Calculated properties

We ran HSE06 on GaB5P6 [P3m1, No. 156] ((10-10) biaxial strain, ε = -3%) and found that its calculated bandgap is 0.00 eV.

We ran r²SCAN on CrCu5 [C2/m] and found that its atomic volume is 12.1 Å3/atom.